{"compound": "CuCrZrS4", "space_group": "Cm", "method": "HSE", "calculated minimum direct band gap [eV]": 1.66}
{"compound": "KSr4(BO3)3", "space_group": "Ama2", "method": "r²SCAN", "effective mass of electrons [m0]": 0.52}
{"compound": "KTlCd2Cl6", "space_group": "C2/c", "method": "r²SCAN+rVV10", "electric field gradient V_zz at K [×10²¹ V/m²]": 0.64, "(V_xx − V_yy)/V_zz at the K site": 0.42, "absolute value of eQV_zz/h at the potassium nucleus [MHz]": 0.933, "highest NQR transition frequency for K [MHz]": 0.480, "electric field gradient V_zz at Tl [×10²¹ V/m²]": -4.79, "(V_xx − V_yy)/V_zz at the Tl site": 0.31}
{"compound": "Ti2TaZnC", "space_group": "P4/mmm", "method": "r²SCAN", "real part of the dielectric constant at a wavelength of 633 nm": 14, "dielectric loss factor ε″ at 633 nm wavelength": 23}
{"compound": "SrZn2Al2", "space_group": "I4/mmm", "method": "r²SCAN", "imaginary part of the interband dielectric function at 3 eV": 15, "imaginary part of the interband dielectric function at 5 eV": 4.4}
{"compound": "KAcSnS4", "space_group": "P21/m", "method": "r²SCAN+rVV10", "normalized first moment of the occupied Sn 5s projected density of states about the VBM [eV]": -8.21, "number of 5p electrons per tin atom in filled states": 2.0, "number of 3p electrons per sulfur atom in filled states": 4.7, "normalized first moment of the occupied S 3p projected density of states about the VBM [eV]": -1.73}
{"compound": "Mg2ZrIr2", "space_group": "Cmmm", "system": "193Ir Mössbauer spectrum", "method": "r²SCAN", "iridium isomer shift referenced to metallic iridium [mm/s]": 0.76}
{"compound": "Cu4O(PO4)2", "space_group": "P-1", "method": "r²SCAN+U", "θ_CW [K]": -27}
{"compound": "LiCe2HfS5", "space_group": "Cmc21", "method": "r²SCAN", "electric field gradient V_zz at Li [×10²¹ V/m²]": 0.20, "(V_xx − V_yy)/V_zz at the Li site": 0.14, "absolute value of eQV_zz/h at the lithium nucleus [MHz]": 0.191, "highest NQR transition frequency for Li [MHz]": 0.096, "electric field gradient V_zz at Hf [×10²¹ V/m²]": -14.1, "(V_xx − V_yy)/V_zz at the Hf site": 0.09}
{"compound": "Cu6ZrWS8", "space_group": "F-43m", "method": "r²SCAN", "shear modulus μ [GPa]": 27.0, "Young's modulus [GPa]": 66.9, "Poisson ratio (ν)": 0.24, "volumetric mass density [g cm⁻³]": 4.56, "modulus of hydrostatic compression [GPa]": 42.7, "universal elastic anisotropy (A_U)": 0.70}
{"compound": "BaZrS3", "space_group": "P63/mmc", "method": "r²SCAN+rVV10", "splitting of the top two valence bands [eV]": 0.00}
{"compound": "tetragonal spinel MgMn2O4", "method": "GW (G0W0 from r²SCAN)", "calculated minimum direct band gap [eV]": 2.87, "calculated band gap with SOC [eV]": 2.79, "quasi-particle pole strength at the valence band top": 0.71, "Z factor at the conduction band edge": 0.71}
{"compound": "Pd(BF4)2", "space_group": "C2/m", "method": "r²SCAN+rVV10", "energy separation to the next valence band of the same spin [eV]": 0.00}
{"compound": "Ti5Ga3Al", "space_group": "P63/mcm", "method": "r²SCAN", "number of 3d electrons per titanium atom in filled states": 3.0, "mean energy of the filled titanium 3d states measured from the Fermi level [eV]": -1.42, "number of 4s electrons per gallium atom in filled states": 1.2, "mean energy of the filled gallium 4s states measured from the Fermi level [eV]": -6.72, "number of 4p electrons per gallium atom in filled states": 2.5, "mean energy of the filled gallium 4p states measured from the Fermi level [eV]": -2.54}
{"compound": "ScIrPtZn", "space_group": "F-43m", "method": "r²SCAN", "average QTAIM charge of Sc [e]": 1.65, "average QTAIM charge of Ir [e]": -1.08, "average QTAIM charge of Pt [e]": -1.08, "average QTAIM charge of Zn [e]": 0.51}
{"compound": "AgBiOTe", "space_group": "P4/nmm", "method": "r²SCAN", "splitting of the top two valence bands [eV]": 0.06}
{"compound": "C9H12O3", "space_group": "P-1", "method": "r²SCAN+rVV10", "effective mass of electrons [m0]": 3.90}
{"compound": "CaCo4O8", "space_group": "C2/m", "method": "r²SCAN+U", "incompressibility [GPa]": 106}
{"compound": "C14H11Br2N", "space_group": "P21", "method": "r²SCAN+rVV10", "calculated minimum direct band gap [eV]": 2.88}
{"compound": "La3NiAlS7", "space_group": "P63", "method": "r²SCAN", "number of 5d electrons per lanthanum atom in filled states": 1.7, "number of 4f electrons per lanthanum atom in filled states": 0.2, "normalized first moment of the occupied La 4f projected density of states about the VBM [eV]": -1.55, "number of 3d electrons per nickel atom in filled states": 8.5, "normalized first moment of the occupied Ni 3d projected density of states about the VBM [eV]": -2.13, "number of 3p electrons per aluminum atom in filled states": 1.6}
{"compound": "Pt6InSn", "space_group": "P4/mmm", "method": "r²SCAN", "remark": "metallic, and in good metals electrons carry most of the heat", "Pugh's ratio B/G": 3.02, "longitudinal wave speed c_L [km/s]": 4.22, "shear wave velocity [km/s]": 2.02, "Debye velocity [km/s]": 2.27, "Debye temperature [K]": 267, "minimum lattice thermal conductivity [W/(m K)]": 0.72}
{"compound": "YPtCu", "space_group": "Cmcm", "method": "r²SCAN", "real part of the dielectric constant at a wavelength of 633 nm": -2.9, "dielectric loss factor ε″ at 633 nm wavelength": 13}
{"compound": "ZrOsAs", "space_group": "P-62m", "method": "r²SCAN", "ρλ along the worst axis [×10⁻¹⁶ Ω m²]": 34.3}
{"compound": "ordered PtGe0.75Si0.25", "space_group": "Pm", "method": "r²SCAN", "number of 5d electrons per platinum atom in filled states": 8.9, "mean energy of the filled platinum 5d states measured from the Fermi level [eV]": -4.56, "number of 4s electrons per germanium atom in filled states": 1.5, "mean energy of the filled germanium 4s states measured from the Fermi level [eV]": -9.56, "number of 4p electrons per germanium atom in filled states": 2.7, "mean energy of the filled germanium 4p states measured from the Fermi level [eV]": -4.82}